- IrCo2Ag (R-3m), (11-20) surface, 4.0 Å film: PET-OMat-S (machine-learned potential) surface energy 1.9 J/m2
- AuBi2As (R3m), Sn substituting for Bi (site 1 of 2), 7.14% Sn: r2SCAN meta-GGA lattice constant a 4.039 Å, lattice constant c 22.23 Å, mean distance from the doped site to its 6 nearest neighbours 2.918 Å, change in volume per atom -0.504 %
- Zn$_3$S$_2$Te (Imm2, No. 44): SevenNet-0 (machine-learned potential) formation energy -0.7 eV/atom
- ordered In$_{0.875}$Ga$_{0.125}$P$_{0.875}$Sb$_{0.125}$ (Cm, No. 8), P$_\text{i}^{×}$, 32-atom supercell, elemental reference states: DFT (PBEsol) formation energy 2.2 eV